crystal & symmetry & method & remark & ΔH_mix from the Im-3m end members Au and Pd [meV per atom] \\
\hline
PdAu3 & Fm-3m, no. 225 & PET-MAD-S 1.6 (machine-learned potential) & doubtful: the cell and its end members may not have kept one structure & -71.33 \\